DFT results

Compound & Symmetry & System & Functional & Remark & Result \\
\hline
TaMnP & Pnma & (001) surface, ending in Mn over P & DFT (r2SCAN) & - & specific surface energy 2.05 J m⁻² \\
Al8Au4CaSi & P4mm & (103) facet, Al termination above Al and Au & DFT (r2SCAN) & - & workfunction 4.01 eV \\
Sr0.1Ba0.9WO4 & I41/a & random alloy & DFT (r2SCAN) & - & formation energy per atom -2.88 eV per atom \\
lithiowodginite (Ta3LiO8) & - & (22-1) facet, O termination above O, 2 O, O, O and LiTa3 & DFT (r2SCAN) & - & E_SS − E_V (filled surface states) 0.45 eV; mean of the two principal surface stresses (tension positive) 1.2 N/m \\
Gd2ZnO4 & C2/m & (311) surface, ending in half a plane of Gd2ZnO over half a plane of O, half a plane of O, half a plane of Gd2ZnO and Gd2ZnO & DFT (r2SCAN) & - & computed energy gap at the surface 3.45 eV \\
PdBaS2 & Cmcm & hydrogen at an interstitial site, Δμ at the growth limit of lowest defect ΔH_f & r2SCAN+rVV10 with HSE06 band edges & further charges may be stable & formation energy ΔE_f with the Fermi level at the center of the bandgap 1.04 eV \\
SnAg2Sr2 & C2/c & (31-1) facet, Ag termination above Ag and Sr & DFT (r2SCAN) & - & perpendicular relaxation of the outermost silver atoms away from the slab's central plane -0.16 Å \\
beta-Si3N4 & - & germanium-aluminum pair (Ge_Si–Al_Si) & hybrid DFT (HSE06) & - & binding energy (Fermi energy at the valence band edge, positive means attraction) -0.06 eV; binding energy (Fermi energy at mid-gap, positive means attraction) -0.05 eV; binding energy (neutral pair from neutral constituents, positive means attraction) -0.06 eV \\
ZnIn2SnAs4 & I-42m & (101) surface, ending in half a plane of Zn over As & r2SCAN+rVV10 & - & E_SS − E_V (filled surface states) 0.17 eV; mean of the two principal surface stresses (tension positive) 0.2 N/m \\
hexagonal BN & - & vacancy-carbon pair (V_B–C_B) & hybrid DFT (HSE06) & shallow levels aren't counted & maximum stable defect charge q 0 e; minimum stable defect charge q -2 e \\
quartz-type GeO2 & - & nitrogen at the oxygen position & hybrid DFT (HSE06) & the host may rearrange around N_O(+2) & E(+/2+) - E_VBM 1.15 eV; E_CBM - E(+/2+) 4.32 eV \\
V3B4 & Immm & (011) facet, a half layer of V termination above V and B & DFT (r2SCAN) & - & mean of the two principal surface stresses (tension positive) 1.9 N/m \\
MgCu2SiTeSe3 & Cm & (110) facet, a half layer of Mg termination above Te, from the bulk band edges & hybrid DFT (HSE06) & - & ionisation energy 5.71 eV \\
rock-salt PbTe & Fm-3m & lead self-interstitial & DD-RSH-CAM & further charges may be stable & E(+/2+) - E_VBM 0.93 eV; E_CBM - E(+/2+) 0.00 eV; E(0/+) - E_VBM 0.93 eV; E_CBM - E(0/+) 0.00 eV \\
CaTe2O5 & P2_1/c & tellurium-on-calcium antisite & r2SCAN with HSE06 band edges & further charges may be stable & E(2-/-) - E_VBM 3.52 eV; E_CBM - E(2-/-) 1.19 eV \\
Sr3CoC3N3 & P6_3/m & (0001) facet, Sr3CoC3N3 termination above Sr3CoC3N3 & DFT (r2SCAN) & - & perpendicular relaxation of the outermost strontium atoms away from the slab's central plane -0.09 Å; perpendicular relaxation of the outermost cobalt atoms away from the slab's central plane -0.12 Å; perpendicular relaxation of the outermost carbon atoms away from the slab's central plane 0.05 Å; perpendicular relaxation of the outermost nitrogen atoms away from the slab's central plane 0.03 Å \\